First-principles data

TiRu6Al5 in Cmmm, (0 1 0) surface, 6.3 Å thick; r²SCAN+SOC; E_vac − EF 4.71 eV
BiS2 in C2/m, Te-for-Bi substitution (site 1 of 2), substituted fraction x = 1/12; DFT (LDA) (remark: doubtful: it includes the strain energy of another functional's geometry); energy of substitution 1.55 eV